Calculated properties

## Ga₆BiPO₁₄ (space group R3m)
DFT (LDA) results
remark: doubtful: it includes the strain energy of another functional's geometry
alloy formation enthalpy from the R3m parent compounds Ga₃PO₇ and Ga₃BiO₇: 22.06 meV atom⁻¹